Simulation summary

compound, case, theory, remark, result
the aqueous reaction HF + SiF2(OH)(CH2SiH3) → SiH3(CH3) + SiF3(OH), "undissociated molecules at 1 mol/L in pure water, no explicit solvent", r2SCAN-D4/SMD//B3LYP-D4, checked against only a few measurements; the continuum hydrates HF too weakly, change in Gibbs energy on reaction at 25 °C -116.5 kJ/mol
reaction of Ti(OH)3(OTi(OH)3) with H2SO4 in water to give Ti(OH)3(OS(O)2(OH)) and Ti(OH)4, "1 mol dm⁻³ in pure water, undissociated forms, no explicit solvent", DLPNO-CCSD(T)/CBS//B3LYP-D4 plus ωB97M-V/SMD solvation, checked against only a few measurements, change in Gibbs energy on reaction at 25 °C 1.2 kJ/mol
reaction Si(NH2)3(NHSiH3) + H3PO4 → NH3 + Si(NH2)2(NHSiH3)(OP(O)(OH)2) in water, "1 mol dm⁻³ in pure water, undissociated forms, no explicit solvent", ωB97M-V/C-PCM//B3LYP-D4, checked against only a few measurements, change in Gibbs energy on reaction at 25 °C -70.6 kJ/mol
the aqueous reaction HF + H4O6Si2 (SMILES O[Si]1(O)O[Si](O)(O)O1) → Si(OH)3(OSiF(OH)2), "undissociated molecules at 1 mol/L in pure water, no explicit solvent", ωB97M-V/SMD//B3LYP-D4, checked against only a few measurements; the continuum hydrates HF too weakly, change in Gibbs energy on reaction at 25 °C -111.8 kJ/mol; electronic energy of reaction -146.2 kJ/mol
aqueous HCl + Sn(OH)3(OGa(OH)2(H2O)) reaction that gives Ga(OH)3(H2O) + SnCl(OH)3, "1 mol dm⁻³ in pure water, undissociated forms, no explicit solvent", PBE0-D3(BJ)/SMD//B3LYP-D4, checked against only a few measurements, change in Gibbs energy on reaction at 25 °C -58.2 kJ/mol
H2O2 + GeH(SiH3)3 → H2O + Ge(OH)(SiH3)3 (in water), "1 mol dm⁻³ in pure water, undissociated forms, no explicit solvent", DLPNO-CCSD(T)/CBS//B3LYP-D4 plus ωB97M-V/SMD solvation, checked against only a few measurements, change in Gibbs energy on reaction at 25 °C -348.8 kJ/mol
SiF(OSiH3)3 + H2O2 → HF + Si(OOH)(OSiH3)3 (in water), "1 mol dm⁻³ in pure water, undissociated forms, no explicit solvent", ωB97M-V/C-PCM//B3LYP-D4, checked against only a few measurements, change in Gibbs energy on reaction at 25 °C 54.0 kJ/mol
CH3C(O)OOH + SiH(OH)(GeH3)2 → CH3COOH + SiH(OH)(GeH3)(OGeH3) (in water), "1 mol dm⁻³ in pure water, undissociated forms, no explicit solvent", PBE0-D3(BJ)/SMD//B3LYP-D4, checked against only a few measurements, change in Gibbs energy on reaction at 25 °C -434.3 kJ/mol